Simulation summary

- hexagonal GaN, Ca-on-Ga substitution complexed with a S-on-N substitution, charge +1, spin 1/2, about Cs symmetry, nucleus: Ga with 4 N at 1.92 to 1.95 Å, 1.95 Å from the atom with the most spin, mean of 2 alike: r2SCAN on HSE06 geometries (remark: the isotropic part lacks core polarization; in a test radical the isotropic part was over 25% off the all-electron value) ⁶⁹Ga isotropic hyperfine coupling -90.7 MHz, axial hyperfine coupling constant b of ⁶⁹Ga (with A∥ = a + 2b) 1.90 MHz